Computed values

W (110), bare, tetrakis(ethylmethylamido)hafnium adsorbed on a full inhibitor layer of butanal (bound by butanal → C4H7O* + ½ H2; 4.0 per nm²), less one molecule per cell,, simulation cell cross-section 1.48 nm² / rev-vdW-DF2//r²SCAN+rVV10 (remark: not checked against measurements) / energy of molecular adsorption, with negative values meaning bound: -0.92 eV
OH-terminated amorphous SiO2 (4.1 OH nm⁻²), (1,3-cyclohexadiene)(p-cymene)ruthenium adsorbed on a full inhibitor layer of (dimethylamino)trimethylsilane (bound by SiMe3(NMe2) + H* → SiC3H9* + C2H7N; 2.8 per nm²), simulation cell cross-section 1.45 nm² / ωB97M-V//r²SCAN+rVV10 (remark: not checked against measurements; one patch of a glass that a learned potential made; the slab has a lower form) / energy of molecular adsorption, with negative values meaning bound: -0.87 eV
a-Si3N4 slab terminated by NH2 (4.3 nm⁻²) and NH (4.3 nm⁻²), tris(dimethylamino)silane adsorbed, simulation cell cross-section 1.16 nm² / HSE06-D3(BJ)//r²SCAN+rVV10 (remark: not checked against measurements; one patch of a glass that a learned potential made; the reference surface relaxed to a lower form; the slab has a lower form) / energy of molecular adsorption, with negative values meaning bound: -0.93 eV
Ru (0001), bare, tetrakis(dimethylamido)hafnium adsorbed on a full inhibitor layer of butylamine (bound by BuNH2 → C4H10N* + ½ H2; 2.5 per nm²), less one molecule per cell,, simulation cell cross-section 1.57 nm² / rev-vdW-DF2//r²SCAN+rVV10 (remark: not checked against measurements) / energy of molecular adsorption, with negative values meaning bound: -1.30 eV
clean (100) surface of TiN, SiH2I2 adsorbed on a full inhibitor layer of butanethiol (bound by BuSH → C4H9S* + ½ H2; 5.6 per nm²), simulation cell cross-section 1.78 nm² / r²SCAN+rVV10 (remark: not checked against measurements; the reference layer relaxed to a lower form) / energy of molecular adsorption, with negative values meaning bound: -0.29 eV
OH-terminated amorphous Al2O3 (7.2 OH nm⁻²), PH3 adsorbed, simulation cell cross-section 1.11 nm² / ωB97M-V//r²SCAN+rVV10 (remark: not checked against measurements; includes a surface proton's move; one patch of a glass that a learned potential made; the slab has a lower form) / energy of molecular adsorption, with negative values meaning bound: -0.49 eV